{"compound": "Ba2 S6 Sn1 Te1", "space_group": "Pmn2₁, no. 31", "method": "HSEsol", "onset of strong absorption (10 per μm) [eV]": 1.984}
{"compound": "MgHg2Te3", "space_group": "Imm2", "system": "(100) surface, 9.2 Å film", "method": "HSEsol", "calculated smallest direct gap [eV]": 1.779}
{"compound": "Mg2 Si1", "space_group": "P6̄2m, no. 189", "method": "HSE", "density of states within about 0.4 eV of the Fermi level [states/eV per atom]": 0.172}
{"compound": "Mg1 P2 Zn2", "space_group": "P3̄m1, no. 164", "system": "(112̄0)-oriented surface, 9.8 Å film", "method": "MACE-MPA-0 (machine-learned potential)", "surface energy [J/m²]": 0.70}
{"compound": "PtNi2Ge4", "space_group": "R-3m", "system": "(0001) surface, 16.9 Å film", "method": "r²SCAN", "density of states within about 0.2 eV of the Fermi level [states/eV per atom]": 0.333}
{"compound": "As2 W1", "space_group": "C2/m, no. 12", "system": "substitutional Te on the As site (Te_As) (6-fold site), 1 in 24", "method": "DFT-LDA", "density of states within about 0.4 eV of the Fermi level [states/eV per atom]": 0.431}
{"compound": "As5 Ga6 In1 P2", "space_group": "Imm2, no. 44", "system": "neutral Cu interstitial (Cuᵢ), 28-atom cell, from the pure elements", "method": "optB88-vdW", "remark": "doubtful: it includes the strain energy of another functional's geometry", "formation energy [eV]": 2.12}
{"compound": "Ge3 Sc1", "space_group": "Cmcm, no. 63", "system": "neutral N interstitial (Nᵢ), 32-atom cell", "method": "r²SCAN", "largest shift of a host atom [Å]": 0.135}
{"compound": "As1 Ni5 Zn2", "space_group": "I4/mmm, no. 139", "method": "HSE", "calculated band gap [eV]": 0.00}
{"compound": "Ga4 Mn2 Y1", "space_group": "I4/mmm, no. 139", "system": "(101)-oriented surface, 4.0 Å film", "method": "HSE", "density of states within about 0.2 eV of the Fermi level [states/eV per atom]": 0.415, "spin polarisation near the Fermi level [%]": 10.03, "largest spin moment on one atom [μB]": 4.430}
{"compound": "Al1 H1 Rb1 Sb1", "space_group": "R3m, no. 160", "system": "(112̄0)-oriented surface, 17.5 Å film", "method": "TASK", "ionization energy [eV]": 3.68}
{"compound": "MgPbBr4", "space_group": "P2/m", "system": "sheet, 1 layer", "method": "DFT-LDA", "remark": "doubtful: it includes the strain energy of another functional's geometry", "formation energy [eV per atom]": -1.42}
{"compound": "C7 Hf6 Nb1", "space_group": "R3̄m, no. 166", "system": "neutral vacant C site (Va_C) (site 3 of 4), 42-atom cell, from the pure elements", "method": "OFR2", "remark": "doubtful: it includes the strain energy of another functional's geometry", "formation energy [eV]": 1.54}
{"compound": "B1 Ga2 N3", "space_group": "Amm2, no. 38", "method": "r²SCAN+rVV10", "calculated band gap [eV]": 2.79}
{"compound": "Ir1 Sb2 Zr6", "space_group": "P31m, no. 157", "system": "neutral Sb-on-Zr antisite (Sb_Zr) (14-fold site), 27-atom cell", "method": "DFT-LDA", "density of states within about 0.4 eV of the Fermi level [states/eV per atom]": 0.766}
{"compound": "ordered Mg₀.₅Zn₀.₅La", "space_group": "Fm3̄m, no. 225", "system": "neutral Zn-on-Mg antisite (Zn_Mg), 32-atom cell, from the pure elements", "method": "MS-B86bl", "formation energy [eV]": -0.56}
{"compound": "C1 I2 Y2", "space_group": "P3̄m1, no. 164", "method": "r²SCAN+rVV10", "electron effective mass [electron masses]": 0.47}
{"compound": "Al2 In1 La9", "space_group": "P4/mmm, no. 123", "system": "substitutional Y on the La site (Y_La) (site 3 of 4), 1 in 18", "method": "r²SCAN", "substitution energy [eV]": 0.14}
{"compound": "HfNbN2", "space_group": "Pbcm", "method": "HISS+SOC", "density of states within about 0.4 eV of the Fermi level [states/eV per atom]": 0.216}
{"compound": "2H-TaS₂", "space_group": "P6₃/mmc, no. 194", "system": "substitutional Ge on the S site (Ge_S), 1 in 16", "method": "r²SCAN+rVV10", "substitution energy [eV]": 3.08}
{"compound": "Co2 Hf3 Rh1", "space_group": "P4/mmm, no. 123", "system": "neutral vacant Co site (Va_Co), 24-atom cell", "method": "PBEsol+DMFT", "largest lasting moment of a d shell in the paramagnet [μB]": 0.616, "largest instantaneous moment of a d shell [μB]": 1.506}
{"compound": "Ba2NiGe", "space_group": "R3m", "system": "neutral Ni vacancy, 28-atom cell, from the pure elements", "method": "PET-OMat-S (machine-learned potential)", "formation energy [eV]": 0.48}
{"compound": "Co1 Hf1 In1 Ir1", "space_group": "F4̄3m, no. 216", "system": "(110)-oriented surface, 4.5 Å film", "method": "GGA-PBEsol", "mean distance to the nearest neighbour [Å]": 2.495, "distance between the film's outermost nuclei [Å]": 2.821, "shortest distance between two atoms [Å]": 2.378}
{"compound": "Ge1 Ni5", "space_group": "Cmmm, no. 65", "method": "r²SCAN", "density of states within about 0.2 eV of the Fermi level [states/eV per atom]": 0.834, "spin polarisation near the Fermi level [%]": -55.58, "largest spin moment on one atom [μB]": 0.501}